DFT results

Compound & Space group & Functional & Density [g/cm³] & Density of states at the Fermi energy [per eV per atom] \\
\hline
TbHg3 & Pm-3m & r²SCAN & 13.24 & 0.816 \\